formula; symmetry; case; theory; remark; volume [Å³/atom]
C6N4; P21/c; at 2 GPa; MACE-MPA-0+D3(BJ) (machine-learned potential); doubtful: it relaxed to a cell whose proportions differ from the given one's by over 8%; 14
Ba2Ag2Pd2Sb3; I-4m2, #119; -; PET-OMat-S (machine-learned potential); -; 28